matlockite-type BaFCl [P4/nmm], at 0.5 GPa; PBE; direction-averaged hole mass m<sub>h</sub> (harmonic mean) 1.521 m₀
ordered Pb<sub>2</sub>GeSe<sub>2</sub>Te<sub>0.5</sub>S<sub>0.5</sub> [Amm2]; RPBE; direction-averaged hole mass m<sub>h</sub> (harmonic mean) 0.187 m₀
AlB<sub>3</sub>N<sub>3</sub>P [Cm], +3% biaxial strain in the (001) plane; PBEsol (remark: doubtful); direction-averaged hole mass m<sub>h</sub> (harmonic mean) 0.418 m₀
Mg2CdZn3O6 [P3m1], +2% biaxial strain in the (11-20) plane; PBEsol+D3; direction-averaged hole mass m<sub>h</sub> (harmonic mean) 1.099 m₀; strain-induced change in total energy 7.615 meV per atom; mean in-plane stress σ<sub>∥</sub> (positive = tensile) 5.918 GPa
ordered Y<sub>3</sub>Ta<sub>0.5</sub>Nb<sub>0.5</sub>O<sub>7</sub> [C2/m], -0.75% biaxial strain in the (010) plane; PBE; direction-averaged hole mass m<sub>h</sub> (harmonic mean) 1.778 m₀; strain-induced change in total energy 1.626 meV per atom; mean in-plane stress σ<sub>∥</sub> (positive = tensile) -2.398 GPa
LaScB<sub>2</sub>O<sub>6</sub> [R-3], +1.5% uniaxial strain along [11-20]; vdW-DF-C09 (remark: doubtful); direction-averaged hole mass m<sub>h</sub> (harmonic mean) 1.748 m₀
LuBiAl<sub>2</sub>O<sub>6</sub> [R3], -1.2% biaxial strain in the (0001) plane; PBE; direction-averaged hole mass m<sub>h</sub> (harmonic mean) 1.647 m₀; strain-induced change in total energy 4.525 meV per atom; mean in-plane stress σ<sub>∥</sub> (positive = tensile) -5.302 GPa
TiSiO4 [Cmmm]; PBEsol+U; direction-averaged hole mass m<sub>h</sub> (harmonic mean) 1.687 m₀; modulus of rigidity (Hill average) 149.7 GPa; Hill-averaged Young's modulus 376.1 GPa
Hf<sub>2</sub>ZrO<sub>6</sub> [P-3m1], at 10 GPa; r2SCAN; direction-averaged hole mass m<sub>h</sub> (harmonic mean) 0.705 m₀
Na<sub>6</sub>Se<sub>2</sub>O<sub>8</sub>FCl [Fm-3m], on the lattice of Na6S2O8FCl; PBEsol (remark: doubtful); direction-averaged hole mass m<sub>h</sub> (harmonic mean) 4.677 m₀
β-quartz silicon(IV) oxide, -2.4% biaxial strain in the (0001) plane; r2SCAN (remark: doubtful); direction-averaged hole mass m<sub>h</sub> (harmonic mean) 2.233 m₀
ZrSi<sub>2</sub>N<sub>4</sub> [R3m]; LDA (remark: doubtful); direction-averaged hole mass m<sub>h</sub> (harmonic mean) 1.103 m₀